Simulation summary

| Crystal | Symmetry | Theory | Result |
|---|---|---|---|
| HfSc5Ru8In2 | P2/m | r2SCAN meta-GGA | mean interatomic distance between hafnium and its 8 nearest neighbouring atoms 2.749 Å; mean interatomic distance between scandium and its 8 nearest neighbouring atoms 2.771 Å |
| MgHf2Ti3Ni6 | Immm | r2SCAN meta-GGA | mean interatomic distance between hafnium and its 8 nearest neighbouring atoms 2.694 Å |
| HfPd6Ti2Zr3 | Cmmm | r2SCAN meta-GGA | mean interatomic distance between hafnium and its 8 nearest neighbouring atoms 2.734 Å |
| HfO6Sc3 | P21/m | r2SCAN meta-GGA | mean interatomic distance between hafnium and its 8 nearest neighbouring atoms 2.275 Å |